Simulation summary

Crystal & Space group & Functional & Result \\
\hline
SrTaO2N & Ama2 & DFT-r2SCAN & nearest neighbours (Ta–N) 1.96 Å; nearest neighbours (Ta–O) 1.99 Å; nearest neighbours (Sr–O) 2.55 Å \\
SrAgSi & I-4m2 & DFT-r2SCAN & nearest neighbours (Si–Si) 2.33 Å; nearest neighbours (Ag–Si) 2.55 Å; nearest neighbours (Sr–Ag) 3.28 Å \\
monoclinic Ti$_6$Ir$_5$Pd & C2/m, #12 & DFT-r2SCAN & nearest neighbours (Ti–Ir) 2.63 Å; nearest neighbours (Ti–Pd) 2.71 Å \\
tetragonal La$_2$Ni$_3$RuSi$_4$ & P-4m2, #115 & DFT-r2SCAN & nearest neighbours (Ni–Si) 2.36 Å; nearest neighbours (Ru–Si) 2.39 Å; nearest neighbours (La–Ni) 3.11 Å \\
HoRh2 & Fd-3m & DFT-r2SCAN & nearest neighbours (Rh–Rh) 2.64 Å; nearest neighbours (Ho–Rh) 3.09 Å \\
monoclinic SrPbSn$_2$Br$_8$ & P2/m, #10 & r²SCAN+rVV10 & nearest neighbours (Sn–Br) 2.96 Å; nearest neighbours (Pb–Br) 3.01 Å; nearest neighbours (Sr–Br) 3.03 Å \\
CaPt4Zn4 & P42/nmc & DFT-r2SCAN & nearest neighbours (Zn–Zn) 2.50 Å; nearest neighbours (Pt–Zn) 2.52 Å; nearest neighbours (Ca–Zn) 3.15 Å \\
tetragonal SrSc$_4$Au$_5$ & P4/mmm, #123 & DFT-r2SCAN & nearest neighbours (Sc–Au) 2.84 Å; nearest neighbours (Sr–Au) 3.33 Å \\
monoclinic Na$_2$PaUS$_6$ & P2$_1$/c, #14 & DFT-r2SCAN & nearest neighbours (U–S) 2.61 Å; nearest neighbours (Pa–S) 2.63 Å; nearest neighbours (Na–S) 2.89 Å \\
hexagonal CsY$_2$InSe$_4$ & P-6m2, #187 & r²SCAN+rVV10 & nearest neighbours (Y–Se) 2.87 Å; nearest neighbours (In–Se) 3.28 Å; nearest neighbours (Cs–Se) 3.54 Å \\
triclinic C$_{36}$H$_{26}$Cl$_2$N$_2$O$_8$ & P-1, #2 & r²SCAN+rVV10 & nearest neighbours (H–O) 1.06 Å; nearest neighbours (H–N) 1.07 Å; nearest neighbours (C–H) 1.08 Å; nearest neighbours (C–O) 1.22 Å; nearest neighbours (C–C) 1.35 Å; nearest neighbours (C–Cl) 1.74 Å \\
monoclinic La$_2$Fe$_3$Ge$_5$ & C2/m, #12 & DFT-r2SCAN & nearest neighbours (Fe–Ge) 2.43 Å; nearest neighbours (La–Ge) 3.06 Å \\
Rh$_{2}$MnNb & P4/mmm, no. 123 & DFT-r2SCAN & nearest neighbours (Mn–Rh) 2.71 Å; nearest neighbours (Nb–Rh) 2.71 Å \\
rhombohedral Ca$_{12}$P$_6$N & R-3, #148 & r²SCAN+rVV10 & nearest neighbours (Ca–N) 2.50 Å; nearest neighbours (Ca–P) 2.78 Å \\
CsRhH4 & C2/c & DFT-r2SCAN & nearest neighbours (Rh–H) 1.56 Å; nearest neighbours (Cs–H) 2.86 Å \\
cubic NiPtF$_6$ & Fm-3m, #225 & r²SCAN+U & nearest neighbours (Pt–F) 1.94 Å; nearest neighbours (Ni–F) 1.98 Å \\